Crystal  Functional  Remark  Diffusion barrier of the Ge_CuV_Cu pair [eV]
Ge migration in bulk Cu  RPBE  the same calculation in r2SCAN missed its lab check  0.68